- hexagonal SiC (P6₃/mmc): DFT (PBE) density of states within about 0.2 eV of the Fermi level 0.117 states/eV per atom
- rhombohedral NiCoMo₄ (R-3m), at p = 6 GPa: DFT (PBE) volume 15.0 Å³/atom
- monoclinic Sn₁₁Ga (Cm): MACE-MPA-0 (machine-learned potential) formation energy 0.03 eV/atom
- monoclinic TaHfC₂ (P2/m), P2/m ordered phase: rev-vdW-DF2 (remark: doubtful: it includes the strain energy of another functional's geometry) energy relative to the Pm order -2.625 meV/atom
- SnSiSSe3, sheet, +1.2% biaxial strain in its plane: HSE06 hybrid DFT calculated smallest direct gap 1.374 eV
- ottemannite Sn₂S₃ (Pnma), +1% (010) biaxial strain: rVV10 hole mass (harmonic mean over directions) 0.750 m_e, energy relative to the unstrained cell 0.748 meV/atom, mean in-plane stress, positive in tension 0.477 GPa
- hexagonal GaInAl₂O₆ (P-6m2): DFT (PBE) density 4.944 g/cm³, mean distance to the nearest neighbour 1.994 Å, lattice constant a 3.279 Å, lattice constant c 12.07 Å, mean distance from the Al site to its 6 nearest neighbours 2.089 Å
- tetragonal Mo₃Ta (P4/mmm): DFT (PBEsol) density of states within about 0.2 eV of the Fermi level 0.490 states/eV per atom, Drude plasma energy (mean over directions) 7.782 eV, Drude plasma energy (in the basal plane) 7.772 eV, resistivity times mean free path, ρλ (mean over directions) 7.210 10⁻¹⁶ Ω m², resistivity times mean free path, ρλ (in the basal plane) 7.217 10⁻¹⁶ Ω m², resistivity times mean free path, ρλ (along c) 7.197 10⁻¹⁶ Ω m²
- 2H-AlP: PBEsol+D3 calculated smallest direct gap 2.397 eV [measured: AlP (phase not stated): smallest direct gap = 3.62 eV (77 K)]
- orthorhombic WSnO₅ (Pmma), -1.6% (001) biaxial strain: DFT (PBE) density of states within about 0.4 eV of the Fermi level 0.139 states/eV per atom
- orthorhombic GaCu₃ (Pmmm): RPBE calculated band gap 0.00 eV
- orthorhombic AlIn₃NSb₃ (Pmm2), +0.5% (001) biaxial strain: PBE+D3(BJ) volume 28.1 Å³/atom
- trigonal Al₁₀WNb (P312), +1% (0001) biaxial strain: r2SCAN meta-GGA calculated band gap 0.00 eV
- tetragonal SrLi₄Se₂I₂ (P4/mmm): MACE-MPA-0 (machine-learned potential) bulk modulus 24 GPa
- monoclinic GaTlMg₁₀ (C2): DFT (PBE) formation energy -0.03 eV/atom
- hexagonal NiRe₄Zr₉ (P6₃/mmc): DFT (PBE) lattice constant a 8.652 Å, lattice constant c 8.574 Å